Computed values

formula & space group & theory & bulk modulus [GPa] \\
\hline
Li2CdSnSe4 & I-42m, no. 121 & r2SCAN+rVV10 & 37 \\
LiZr4Te8 & C2/m, no. 12 & DFT (r2SCAN) & 25 \\
Ba2ZnAs2 & Ibam, no. 72 & r2SCAN+rVV10 & 43 \\
Rb2PbO3 & Cmc2_1, no. 36 & r2SCAN+rVV10 & 47 \\
Bi3Cd5O12 & R-3, no. 148 & DFT (r2SCAN) & 117 \\
HfZr2O & Pnna, no. 52 & DFT (r2SCAN) & 146 \\
ZrSnTe4 & Cmc2_1, no. 36 & r2SCAN+rVV10 & 26 \\
hexagonal Bi2Ge2Te5 & - & r2SCAN+D4 & 31 \\
NaGaTiO4 & Pmmn, no. 59 & r2SCAN+U & 87 \\
La5Ga & C2/m, no. 12 & DFT (r2SCAN) & 28 \\
Ba3Ag4Bi4 & Immm & DFT (r2SCAN) & 44 \\
ZnBeTe2 & I-42d, no. 122 & r2SCAN+rVV10 & 56 \\